monoclinic In1 S3 Y1 in P21/m, #11, (001) slab; r2SCAN meta-GGA; surface energy per unit area 0.07 J/m^2
monoclinic Ag2 Cd1 S4 Si1 in Pc, #7; r2SCAN meta-GGA; magnetic moment 0.00 μB per atom